DFT results

* a-ZrO2 between two TiN(001) contacts, Zr atom (bonded to 5 O at 1.97 to 2.20 Å; 3.4 Å into the amorphous ZrO2 from the electrode's outer plane) in a stack: r²SCAN ΔSCF (remark: atoms' shifts narrowly missed their lab check; one small model of the interface; the stack has a lower, rebuilt form; a final state screened by an electron from the metal, up to 1 eV under the poorly screened one; the oxide's binding energies are probably too high) difference of the Zr 3d binding energy from that of gaseous ZrF4 (the solid's counted from the Fermi level, and the gas's from the vacuum level) -9.04 eV